First-principles data

The reaction Ge2H6(g) + H* → GeH3* + GeH4(g) (exchange with a surface group; the molecule's Ge atom gives one of its own H atoms to the leaving group, and takes the surface's) at a surface Si atom on H-covered Si(001)-2×1 (2.36 nm² cell) was studied in transition-state theory on HSE06-D3(BJ)//r²SCAN+rVV10 (remark: not checked against measurements; a lower path may exist), where its log10 k (s⁻¹) for barrier crossing from the adsorbed state, 800 °C equals 4.8 and its log10 k (s⁻¹) for barrier crossing from the adsorbed state, 1000 °C equals 6.1.